bare, unpassivated (001) surface of the C54 polymorph of TiSi$_{2}$, surface Ti atom (bonded to 8 Si, and to I of the adsorbate; 0.1 Å above the adsorbate-free surface's top heavy atom; one of 2 alike) beside reacted SiH2I2 (split into SiH2 (on Si and Ti) and 2 × I (on Ti)), at a coverage of 0.64/nm² by RPBE ΔSCF on r2SCAN+rVV10 geometries (remark: its lab check passed, but had no case like this; the thin slab distorts; the surface is metastable, as it has a lower form; its calibration, in a metal, may not carry over; other products may be lower) -> Fermi-referenced Ti 2p3/2 XPS binding energy calibrated to a single measured peak 454.04 eV
pristine TiN(100), surface Ti atom (bonded to 5 N, and to S of the adsorbate; 0.1 Å below the adsorbate-free surface's top heavy atom) beside intact adsorbed HexSH, at a coverage of 0.86/nm² by PBEsol ΔSCF on r2SCAN+rVV10 geometries (remark: its lab check passed, but had no case like this; its calibration, in a metal, may not carry over) -> Fermi-referenced Ti 2p3/2 XPS binding energy calibrated to a single measured peak 454.81 eV